Calculated properties

thiospinel CuTi2S4 (space group Fd-3m), (100) surface, slab: large by RPBE → H adsorption energy (RPBE) 0.37 eV
Ni7Cu4Zn (space group P63), (0001)-oriented surface by RPBE → H adsorption energy (RPBE) -0.15 eV
TaPd3Te (space group Amm2), (001)-oriented surface by RPBE → H adsorption energy (RPBE) 0.01 eV
Mo15N16 (space group Cm), (24-1)-oriented surface by RPBE → H adsorption energy (RPBE) -0.61 eV, N adsorption energy (RPBE) -0.45 eV, RPBE adsorption energy difference E_ads(H) − E_ads(N) -0.15 eV
Fe5Co9NiSi5 (space group Pmn21), (010)-oriented surface by RPBE → H adsorption energy (RPBE) -0.53 eV, E_ads of OH (RPBE) -0.08 eV, difference in adsorption energy (H minus OH) calculated with the RPBE functional -0.45 eV
Pt2Ge (space group I4/mmm) by RPBE → H adsorption energy (RPBE) -0.32 eV
CsRhPd3Te2 (space group Amm2), (001)-oriented surface by RPBE → H adsorption energy (RPBE) -0.02 eV